Pd-for-Mo substitution in a freestanding 2H-phase MoS2 monolayer by rev-vdW-DF2 -> most stable charge with Fermi level in mid gap 0.00 e
Mo interstitial within a freestanding 2H-WSe2 monolayer by dielectric-dependent range-separated hybrid r²SCAN -> most stable charge with Fermi level in mid gap 0.00 e, highest stable charge 2 e, lowest stable charge -1 e